| Compound | Symmetry | System | Method | Remark | Calculated smallest valence-to-conduction band gap at the same k-point [eV] | expt. |
|---|---|---|---|---|---|---|
| Sr3RhN3 | P63/m | (0001) surface, 13.1 Å film | HISS | doubtful | 0.425 | - |
| CsRbHOCl | Cm, monoclinic | (010) facet, slab thickness = 6.5 Å | HSEsol | - | 3.906 | - |
| IrSb$_{2}$ | P2$_{1}$/c, monoclinic | - | HSE | - | 1.099 | - |
| Cd$_{4}$HgSTe$_{4}$ | R3m, rhombohedral | (11$\bar{2}$0) facet, slab thickness = 6.8 Å | EV93 | - | 1.536 | - |
| CdHg2Te3 | Cc | - | HSE | - | 0.437 | - |
| HgZn$_{2}$S$_{2}$Se | R3m, rhombohedral | (11$\bar{2}$0) facet, slab thickness = 7.9 Å | HSE | - | 2.369 | - |
| Ga2Si2O7 | P21/c | (010) surface, 4.7 Å film | HSE | - | 4.304 | - |
| NaSnF$_{2}$Br | P2$_{1}$/m, monoclinic | - | LDA | - | 3.075 | - |
| Zn3SSe2 | Cc | - | HSE | - | 2.587 | - |
| cristobalite-type GeO$_{2}$ | P4$_{1}$2$_{1}$2, tetragonal | (101) facet, slab thickness = 4.1 Å | r²SCAN | - | 4.405 | bulk GeO2 (rutile, P42/mnm): band gap = 4.6 eV |
| Li$_{2}$Ba$_{2}$ZrS$_{5}$ | C2/m, monoclinic | (010) facet, slab thickness = 8.0 Å | HSE | - | 3.075 | - |
| ScSeS | P$\bar{1}$, triclinic | (010) facet, slab thickness = 9.6 Å | HISS | - | 2.994 | - |
| CsBi$_{2}$F$_{7}$ | Cmmm, orthorhombic | (100) facet, slab thickness = 14.5 Å | HISS | - | 5.379 | - |
| In2GaAsSb2 | I-4m2 | (100) surface, 4.4 Å film | HISS+SOC | - | 1.572 | - |
| Cs2TeCl4I2 | I4/mmm | - | HISS+SOC | - | 2.767 | - |
| Cs$_{2}$K$_{2}$CdP$_{2}$ | R$\bar{3}$m, rhombohedral | (11$\bar{2}$0) facet, slab thickness = 14.4 Å | GGA-PBEsol | - | 0.575 | - |